DFT results

## 3C-SiC (space group F-43m, cubic), C-site Y, defect charge +3, Y relaxes away from the ideal site
HSE06 (partly with r²SCAN force constants) + T-matrix results
remark: not checked against measurements; the defect's scattering is probably a little low; a weak resonance can come from the cell's size; from a small supercell, whose images affect the defect strongly
resonant frequency of phonon–defect scattering: 2.4 THz

## cubic BAs, B-site Mo, q = +1, 2 unpaired spins
HSE06 (partly with r²SCAN force constants) + T-matrix results
remark: not checked against measurements; leaves out scattering by the defect's spin or reorientation; from a small supercell, whose images affect the defect strongly
resonant frequency of phonon–defect scattering: 2.5 THz